We ran LDA on Se substituting for P (site 3 of 3) in In6P5As (space group P-4m2) (1 in 10) and found that its calculated widest gap near the Fermi level is 0.289 eV and its calculated gap between filled and empty levels is 0.000 eV. When a Sr2CdSb2(010) slab (space group Cmc2_1) (8.8 Å thin film) is calculated with PBEsol, the surface energy is 0.6 J/m2. When neutral antisite Pd on the Te sublattice (Pd_Te) in PdCr2Te4 (space group I4_1/amd) (28-atom supercell, referenced to the pure elements) is calculated with r2SCAN, the formation energy is 2.5 eV. When an ultrathin sheet of In2Ga4Te3S3 (space group Cm) (1-layer-thick film) is calculated with vdW-DF3-opt1 (remark: doubtful), the ionization potential is 5.7 eV. When a neutral H interstitial (H_i) in CaOBr (space group C2/m) (24 atoms per supercell) is calculated with r2SCAN+D3(BJ), the largest shift of a host atom is 0.418 Å. We ran HSE12s on a FePd2Ni5(100) slab (space group I4/mmm) (7.3 Å thin film) and found that its density of states within about 0.2 eV of the Fermi level is 0.206 states/eV per atom, its spin polarisation near the Fermi level is 4.16 % and its largest spin moment on one atom is 3.378 μB. When a neutral missing Cr atom (v_Cr) in Cr4ZnGaS8 (space group I-4m2) (28-atom supercell, referenced to the pure elements) is calculated with HSE06 (remark: doubtful: it includes the strain energy of another functional's geometry), the formation energy is 2.8 eV. We ran HISS on Cr incorporated on the Pt sublattice (Cr_Pt) in a sheet of MnPt3O8 (sublattice concentration 1/9) and found that its ionization potential is 9.0 eV. When an Au3InSb2(100) slab (space group I4/mmm) (4.0 Å thin film) is calculated with r2SCAN+SOC (remark: doubtful), the density of states within about 0.2 eV of the Fermi level is 0.507 states/eV per atom. When an ultrathin sheet of ordered HfS1.4Se0.6 is calculated with HISS, the ionization potential is 7.0 eV. We ran r2SCAN+D3(BJ) on an ultrathin sheet of TiP2S6 (space group R3) (1-layer-thick film) and found that its electron effective mass is 9.22 m_e. We ran r2SCAN on a neutral missing As atom (v_As) (site 2 of 2) in Y8SiAs4S3 (space group R-3m) (32 atoms per supercell) and found that its density of states within about 0.4 eV of the Fermi level is 0.293 states/eV per atom. When ordered CrTa0.5Nb0.5F6 (space group I4/mmm) is calculated with PET-OMat-S (machine-learned potential) (remark: doubtful: it relaxed to a cell whose proportions differ from the given one's by over 8%), the volume is 19 Å³/atom. When NbCoAl (space group I4mm) is calculated with PBEsol+DMFT, the largest lasting moment of a d shell in the paramagnet is 0.340 μB and the largest instantaneous moment of a d shell is 1.743 μB. We ran HSE06 on a BaSrSi(100) slab (space group Pnma) (8.4 Å thin film) and found that its calculated band gap is 0.4 eV. We ran r2SCAN on a La6SbTe3S2(010) slab (space group C2/m) (6.5 Å thin film) and found that its work function is 2.3 eV.